Simulation summary

Formula, Symmetry, Case, Functional, Shortest Si–C bond length at peak stress among bonds present in the unstrained crystal [Å], Longest Si-C distance at maximum stress among pairs that are neighbours in the undeformed lattice [Å]
CSi, "F-43m, No. 216", "(001)[110] shear loading, all other σ_ij = 0", r2SCAN, 1.78, 2.20